First-principles data

bare β-Si3N4(0001), reaction SiH3(NiPr2) → SiH3* + NiPr2* (dissociative adsorption), cell area 1.50 nm²
functional: RPBE//r2SCAN+rVV10
remark: not checked against measurements
reaction energy (from the separated reactants to the product, at the best site found): -1.49 eV

the reaction Ru(CH3NC(CH3)NCH2)(Me-amd)* → Ru(Me-amd)* + CH3NC(CH3)NCH2* on Ru(10-11), Me-amd: N,N'-dimethylacetamidinate
functional: rev-vdW-DF2
remark: this method puts whole depositions too far uphill
energy of reaction with all species adsorbed separately: 0.07 eV

amorphous-phase SiO2, reaction Si-O + HF → Si-F + H-O of one molecule with one Si-O bond, site-averaged over 3 representative bonds
functional: r2SCAN+rVV10
remark: this method missed its lab check on reaction energies; a learned potential made the glass
Δ_rE relative to the infinitely separated molecule and glass, negative if exoergic: 0.20 eV

surface reaction of acac ligands with adsorbed N2H4 to adsorbed Hacac and NH2NH on Ir(111), Hacac: acetylacetone (enol), acac: acetylacetonate
functional: optB88-vdW//rev-vdW-DF2
remark: not checked against measurements
energy of reaction with all species adsorbed separately: -0.18 eV

CHCHCCHCH* → CHCHC* + C2H2* on Mo(110)
functional: r2SCAN+rVV10//rev-vdW-DF2
remark: not checked against measurements
energy of reaction with all species adsorbed separately: -0.89 eV

the reaction Mo((CH3)3CN)N* → Mo((CH3)3CN)* + N* on Mo/N-terminated β-Mo2N(001)
functional: r2SCAN+rVV10//rev-vdW-DF2
remark: this method puts whole depositions too far uphill; the program warned about an electronic state
energy of reaction with all species adsorbed separately: 0.54 eV

Cu2O(100) with 5.6×10¹⁴ cm⁻² bridging OH (copper native oxide model), reaction O-H* + CoCp(CO)2 → O-Co(CO)2* + CpH (CoCp(CO)2 = dicarbonyl(cyclopentadienyl)cobalt), surface cell area 1.43 nm²
functional: rev-vdW-DF2//r2SCAN+rVV10
remark: not checked against measurements; a structure isn't fully relaxed
reaction energy including product desorption, relative to the separated reactants: 1.09 eV
E_des of the gaseous product: 0.63 eV

surface reaction Al(CH3)I2_ads → Al(CH3)I_ads + I_ads on Al3Sc(111), Al/Sc termination
functional: RPBE//rev-vdW-DF2
remark: this method puts whole depositions too far uphill
energy of reaction with all species adsorbed separately: -0.22 eV

reaction acac* → CH3CCHC(CH3)O* + O* on Al-terminated θ-CuAl2(001), acac: acetylacetonate
functional: RPBE//rev-vdW-DF2
remark: not checked against measurements; the surface itself rearranges
energy of reaction with all species adsorbed separately: -1.32 eV

the reaction SiH2Cl2* → SiH2Cl* + Cl* on Rh(211)
functional: optB88-vdW//rev-vdW-DF2
remark: not checked against measurements; a bond is so stretched that an adsorbate may be little more than its pieces
energy of reaction with all species adsorbed separately: -2.05 eV

the reaction SiH2N(C(CH3)(NCH(CH3)2))(CH(CH3)2)* → SiHN(C(CH3)(NCH(CH3)2))(CH(CH3)2)* + H* on Ni-terminated δ-Ni2Si(100) (axes b < a < c)
functional: r2SCAN+rVV10//rev-vdW-DF2
remark: not checked against measurements
energy of reaction with all species adsorbed separately: -0.04 eV

SiH2Br* decomposition to SiH2* + Br* on the Si termination of C49-TiSi2(021) in the a < c < b cell setting
functional: r2SCAN+rVV10//rev-vdW-DF2
remark: not checked against measurements
energy of reaction with all species adsorbed separately: -0.54 eV